## NiIr3 (#166)
HSE03 results
calculated band gap: 0.0 eV